Computed values

| crystal | symmetry | case | functional | remark | result |
|---|---|---|---|---|---|
| the reaction SiH2I2* → SiH2I* + I* on Si-terminated tetragonal WSi2(112) precovered with 4.0 N(CH3)2 per nm² | - | 1.24 nm² cell | optB88-vdW//rev-vdW-DF2 | the same calculation in rev-vdW-DF2 missed its lab check on clean surfaces' barriers; the barrier may be too high, as the path starts above the reactants' lowest state; the saddle has no imaginary mode on a rigid slab; the layer rearranges into a higher form than its reference, and a lower one may exist | activation energy from the adsorbed reactant 0.84 eV; reverse barrier referenced to the products adsorbed separately 1.77 eV; TS energy vs. gas-phase reactant 0.32 eV |
| the reaction Ru(C6H6)(tmm)* → Ru(cyclo[CCHCHCHCHCH])(tmm)* + H* on Ru(0001) precovered with 7.5 CO per nm² | - | 1.59 nm² cell, tmm: trimethylenemethane | RPBE//rev-vdW-DF2 | the reactant is unbound in this method, so this means little | activation energy from the adsorbed reactant 0.69 eV |
| Co(CO)₃(NO)* → Co(CO)₃* + NO* on the Al/Co-terminated CoAl(110) surface with 14.3 preadsorbed Al atoms/nm² | - | cell cross-section 0.91 nm^2 | optB88-vdW//rev-vdW-DF2 | the same calculation in rev-vdW-DF2 missed its lab check on clean surfaces' barriers; the surface itself rearranges; only an estimate, as no saddle converged | TS energy vs. gas-phase reactant -2.73 eV |
| InGaZnO4 | P2/m | N on O's site next to W on In's site, Ga and Zn ordered in rows, charge +1, spin 1/2, on the In site with 6 O at a mean 2.19 Å and the O site with 1 Ga and 3 In at a mean 2.15 Å, about Cs symmetry, nucleus: N with 1 W at 1.80 Å, 1 Ga at 2.04 Å and 2 In at 2.37 Å, part of the defect, 1.8 Å from the atom with the most spin | r²SCAN on HSE06 geometries | sensitive to the k-mesh | e²Qq/h (¹⁴N) -1.92 MHz; ∫(ρ↑ − ρ↓) dV over the atom's Voronoi cell -0.032 electrons |